Crystal	System	Theory	Result
first transition state of In-N bond breaking in the aqueous etching of InN by HF (modeled with the InF2(H2O)-NHIn(OH)2(H2O) cluster)	3 further explicit waters, etchant at 1 mol/L, a path on which the metal first binds the new group; at this point: In-F forms	B3LYP-D4/C-PCM	In-N bond distance (bond to the leaving group) 2.172 Å; modulus of the imaginary frequency ωi 96 cm-1; incipient In–F bond length 2.533 Å; ∠(forming bond, bond to LG) 79 °
first transition state in the aqueous cleavage of the In-N bond of InCl2(H2O)-NHIn(OH)2(H2O) (a cluster model of InN) by H2O2 (keeping its O-O bond)	3 further explicit waters, etchant at 1 mol/L, a path on which the metal first binds the new group; at this point: In-O forms and H transfer	B3LYP-D4/C-PCM	In-N bond distance (bond to the leaving group) 2.181 Å; modulus of the imaginary frequency ωi 572 cm-1; incipient In–O bond length 2.443 Å; ∠(forming bond, bond to LG) 80 °